First-principles data

We ran PBE+D3(BJ) on a nanosheet of Bi2Sb2Se3Te3 (space group Cm, monoclinic) (1 layer) (remark: doubtful) and found that its ionisation energy is 5.57 eV.

When the neutral C vacancy (next to 2 Ge and 1 Sn) in a sheet of ordered Sn0.5Ge0.5C (32-atom cell) is calculated with PBE+D3(BJ), the ionisation energy is 4.24 eV.

We ran PBEsol on a (110)-oriented surface of double perovskite Ba2ZnMoO6 (5.8 Å film) and found that its ionisation energy is 5.03 eV.

When a nanosheet of ZrSnS4 (space group P2/m, monoclinic) (1 layer) is calculated with PW91, the ionisation energy is 6.63 eV.

We ran LDA on the (0001) surface of Y2O3 (space group R-3c) (10.0 Å film) and found that its ionisation energy is 3.78 eV.

We ran PBE on a nanosheet of ordered SnS1.5Se0.5 and found that its ionisation energy is 6.27 eV.

When a nanosheet of ordered AlTe0.5Se0.5 (space group R3m, rhombohedral) (2 layers) is calculated with PBEsol+D3(BJ) (remark: doubtful), the ionisation energy is 5.39 eV.

We ran LDA on a sheet of InGa2Al3Te6 (remark: doubtful) and found that its ionisation energy is 5.32 eV.

When a (100)-oriented surface of Tl2AlInSe4 (space group I-42m, tetragonal) (12.0 Å film) is calculated with rev-vdW-DF2, the ionisation energy is 5.93 eV.

We ran PBEsol on a sheet of MgCdCl4 and found that its ionisation energy is 7.87 eV.

When a nanosheet of MgI2 (magnesium iodide) is calculated with HSE06, the ionisation energy is 7.04 eV.

We ran PW91 on the (100) surface of α-cristobalite SiO2 (space group P41212) (10.1 Å film) and found that its ionisation energy is 7.82 eV. Measurements on SiO2 (amorphous) find an ionisation energy of 9.4 eV.

When a (10-10)-oriented surface of hexagonal cadmium telluride (4.0 Å film) is calculated with revPBE, the ionisation energy is 5.36 eV. As measured, CdTe (F-43m) has an ionisation energy of 5.8 eV.

We ran LDA on a nanosheet of PtS2 (platinum(IV) sulfide) (space group P-3m1, trigonal) (5 layers) and found that its ionisation energy is 5.43 eV.

We ran PBE on the (100) surface of Ga2AlAs3 (space group Imm2) (10.0 Å film) and found that its ionisation energy is 5.04 eV.

We ran PBEsol on the (11-20) surface of Zn5S2Se2Te (space group R3m) (4.0 Å film) and found that its ionisation energy is 5.77 eV.